PET-OMat-S (machine-learned potential) gives Sn5GeSi3C (space group Cm) (-1.5% biaxial strain in the (001) plane) a lowest optical phonon at the zone centre (negative if imaginary) of 46.40 cm⁻¹.
PET-OMat-S (machine-learned potential) gives Ga2Sc2La (space group No. 139) a lowest optical phonon at the zone centre (negative if imaginary) of 108.2 cm⁻¹.
PBEsol gives Cu2HgPbS4 (space group I-42m) (on the lattice of Cu2HgGeS4) a lowest optical phonon at the zone centre (negative if imaginary) of 20.52 cm⁻¹.
HSE06 gives SrZn2PbTeSe3 (space group Pm) a lowest optical phonon at the zone centre (negative if imaginary) of 37.60 cm⁻¹.
PBEsol predicts that MoPAs (space group Cmc21) (-2.25% biaxial strain in the (001) plane) has a lowest optical phonon at the zone centre (negative if imaginary) of 146.4 cm⁻¹.
optB88-vdW gives ZrTe (space group P4/nmm) (+2.4% biaxial strain in the (001) plane) (remark: doubtful) a lowest optical phonon at the zone centre (negative if imaginary) of 39.01 cm⁻¹.
PBEsol predicts that Mn3Ti2Y (space group No. 123) (cell parameters taken from YTi2Ru3) (remark: doubtful) has a lowest optical phonon at the zone centre (negative if imaginary) of 77.93 cm⁻¹.
PBEsol predicts that B3AlP3As (space group No. 38) has a lowest optical phonon at the zone centre (negative if imaginary) of 52.95 cm⁻¹.
HISS gives Cd2Zn2SeS3 (space group C2) a lowest optical phonon at the zone centre (negative if imaginary) of 67.49 cm⁻¹.
HSE06 gives Zn4Hg3Se7 (space group No. 146) a lowest optical phonon at the zone centre (negative if imaginary) of 33.55 cm⁻¹.
r²SCAN+rVV10 gives niobium tetrafluoride (space group No. 139) (uniaxial strain ∥ [100]: +2%) a lowest optical phonon at the zone centre (negative if imaginary) of 50.78 cm⁻¹.
PBEsol predicts that Cu3O (space group P6322) has a lowest optical phonon at the zone centre (negative if imaginary) of 63.83 cm⁻¹.